Computed values

Within rev-vdW-DF2, F(ads) on the (Si,Ti)-terminated (0001) face of Ti₅Si₃ (most favorable site, 2.1 F atoms nm⁻²) (remark: not fully relaxed) is found to have a vibrational frequency of F in the fixed host (lowest of three modes) of 269 cm⁻¹, a vibrational frequency of F in the fixed host (middle of three modes) of 295 cm⁻¹ and a vibrational frequency of F in the fixed host (highest of three modes) of 303 cm⁻¹.
Within DFT (r2SCAN), one additional F atom incorporated in an amorphous TaN matrix (most stable position in a single cell, tantalum neighbors at 2.23, 2.31 and 2.33 Å) (remark: a most stable site has a host atom moved to another place, and a lower one may have been missed; a learned potential made the glass) is found to have a vibrational frequency of F in the fixed host (lowest of three modes) of 176 cm⁻¹, a vibrational frequency of F in the fixed host (middle of three modes) of 237 cm⁻¹ and a vibrational frequency of F in the fixed host (highest of three modes) of 350 cm⁻¹.
one additional F atom incorporated in an amorphous Ru₅₀Ta₅₀ matrix (most stable position in a single cell, tantalum neighbors at 2.09, 2.14 and 2.19 Å) was studied in DFT (r2SCAN) (remark: a learned potential made the glass), where its vibrational frequency of F in the fixed host (lowest of three modes) equals 132 cm⁻¹, its vibrational frequency of F in the fixed host (middle of three modes) equals 365 cm⁻¹ and its vibrational frequency of F in the fixed host (highest of three modes) equals 421 cm⁻¹.